Computed values

clean (10-10)-oriented slab of wurtzite ZnO, ligand transfer O* + Hacnac → O-H* + acnac* (acnac = 4-iminopent-2-en-2-olate), which hands acnac to a top Zn atom (originally bonded to 3 O), surface unit cell of 1.34 nm² by transition-state theory on RPBE//r2SCAN+rVV10 (remark: not checked against measurements) => common logarithm of the elementary-step rate constant in s⁻¹ at 150 °C, referenced to the adsorbed state 10.2, common logarithm of the elementary-step rate constant in s⁻¹ at 250 °C, referenced to the adsorbed state 10.7, common logarithm of the elementary-step rate constant in s⁻¹ at 350 °C, referenced to the adsorbed state 11.1
N-covered Cu(111) surface (atomic N adlayer), 0.9 nm² surface supercell by RPBE//rev-vdW-DF2 => average formation energy per adsorbate with respect to N2 gas, 1.1 adsorbates/nm² 1.73 eV
splitting of chemisorbed Al(CH3)ClI into adsorbed Al(CH3)I and a chlorine adatom on Al-terminated θ-CuAl2(001) by harmonic transition-state theory on rev-vdW-DF2 (remark: this method missed its lab check on barriers) => log10(kf/s⁻¹) at 200 °C 9.4, log10(kf/s⁻¹) at 300 °C 10.1, log10(kf/s⁻¹) at 400 °C 10.5, log10(k_rev/s⁻¹) at 300 °C, per site at unit coverages 10.6, log10 of the reaction probability per incident gas molecule at 300 °C 0.0
Sc-doped wurtzite GaN with Sc on 33.3% of cation sites, (0001) film, +1% biaxial strain, one Ga32Sc16N48 SQS by r2SCAN (remark: not checked against measurements) => kt2 (electromechanical coupling) 13.1 %
SiO2 (P3_121, #152), alpha-quartz, hydrostatic tensile loading by RPBE (remark: past the peak, where the crystal may have given way) => hydrostatic tensile stress at a mean linear strain of 15.5% 25.3 GPa
adsorbed CH3C(O)CCHC(CCH)CH(CH)CH2 on Ru(10-15) by rev-vdW-DF2 => shortest adsorbate-to-substrate C–Ru bond distance 2.07 Å, shortest adsorbate-to-substrate O–Ru bond distance 1.99 Å, longest intra-adsorbate C-C bond length 1.54 Å, internal C-O bond length of the adsorbate 1.34 Å
bare anatase TiO2(101), reaction HfCl3* → HfCl2* + Cl* (further dissociation; following HfCl4 → HfCl3* + Cl*; the grafted Hf is bonded to three O of the surface), 1.16 nm² cell by transition-state theory on ωB97M-V//r2SCAN+rVV10 (remark: not checked against measurements) => log k (base 10, s⁻¹), 100 °C 10.8, log k (base 10, s⁻¹), 200 °C 11.1, log k (base 10, s⁻¹), 300 °C 11.3, log k (base 10, s⁻¹), 400 °C 11.4
ionizing electron–SiCl2(CO) collision in the gas phase that yields the SiCl2 cation, a neutral CO fragment and 2 free electrons by CCSD(T)//ωB97X-D3(BJ) (remark: not checked against measurements) => thermochemical threshold at 0 K 9.65 eV
V_O near the orthorhombic Hf0.5Zr0.5O2(100)/amorphous SiO2 interface, distance to interface 1 = 0.6 Å, in a-SiO2, nearest neighbors 1 × Hf, 1 × Si by HISS (remark: one site in one model; includes a wider rearrangement of the stack; not converged with the cell's size; the same calculation in HSE06 missed its lab check) => (+2/0) charge transition level above the VBM of orthorhombic Hf0.5Zr0.5O2 4.89 eV
gas-phase silylation Nb((CH3)3CN)(N(CH3)2)3 + Si2H6 → Nb((CH3)3CN)(N(CH3)2)2(SiH3) + SiH3N(CH3)2 by PW6B95-D3(BJ)//ωB97X-D3(BJ) (remark: not checked against measurements) => 298 K activation enthalpy for the singlet channel measured from the separated-reactant asymptote 32.8 kJ/mol
hydroxylated monoclinic ZrO2(-111), with 4.5 bridging OH per nm², MoO2Cl2 adsorbed on a full inhibitor layer of acetic acid (bound by AcOH + OH* → C2H3O2* + H2O; 4.5 per nm²), 1.33 nm² cell by rev-vdW-DF2//r2SCAN+rVV10 (remark: not checked against measurements; includes a rearrangement of the surface) => molecular E_ads, negative for exothermic adsorption -1.36 eV
isolated P⁰–Zn⁰ atom pair, lowest-energy electronic solution found, head-on encounter, energy as ECM by scalar-relativistic MP2 (remark: not checked against measurements) => closest-approach distance at 1 eV 1.870 Å, closest-approach distance at 3 eV 1.680 Å, closest-approach distance at 10 eV 1.431 Å, closest-approach distance at 30 eV 1.176 Å, closest-approach distance at 100 eV 0.899 Å, closest-approach distance at 300 eV 0.690 Å